| Crystal | Symmetry | System | Theory | Result |
|---|---|---|---|---|
| B | Pnnm | B vacancy, site 4g at 0.33 0.98 0 | r2SCAN with HSE06 band edges | ε(0/1+) − Ev 1.09 eV; Ec − ε(0/1+) 1.12 eV; ε(1-/0) − Ev 2.02 eV; Ec − ε(1-/0) 0.20 eV |
| K₂Zn(H₂P₂O₇)₂·2H₂O | P-1 | lithium incorporated on the zinc sublattice | r2SCAN with HSE06 band edges | ε(1-/0) − Ev 2.23 eV; Ec − ε(1-/0) 4.91 eV |